GeTe (R3m), polar rhombohedral structure, in compression along [10-10], other stresses relaxed; HSE06 on r2SCAN geometries (remark: not checked against measurements; a rough estimate, from a coarse k-mesh; the functionals may not fail in the same way; in r2SCAN an instability sets in before the peak); ideal compressive strength (estimated at the r2SCAN peak strain): 8.32 GPa